Simulation summary

Crystal, Case, Method, Remark, Minimum Br-Hf distance between adsorbate Br and surface Hf [Å], "Largest Br-H bond length change, adsorbed minus free molecule [Å]"
HBr adsorbate on a bare m-HfO2(-111) slab, "coverage 0.76 per nm², intact", r2SCAN+rVV10, "at best metastable, as a reacted form is lower in r2SCAN+rVV10", 3.05, 0.007